Simulation summary

ScAgAlSn [Pmmm]
functional: PBEsol
bulk modulus: 89 GPa